Computed values

Formula; Symmetry; Functional; Formation energy [eV per atom]
orthorhombic SiNCl; Pca21, No. 29; r2SCAN+D4; -1.42
orthorhombic RbKNiP2; Cmcm, No. 63; r2SCAN meta-GGA; -0.59
rhombohedral SnGeS2; R3m, No. 160; r2SCAN meta-GGA; -0.28
tetragonal LiNi2Al5; I4/mmm, No. 139; r2SCAN meta-GGA; -0.34